First-principles data

PBEsol run on LuScO3 (lutetium scandium oxide) (P63/mmc) finished: average electron effective mass = 0.88 mₑ
HSE06 run on MgZn2F6 (P-31m) finished: average electron effective mass = 0.50 mₑ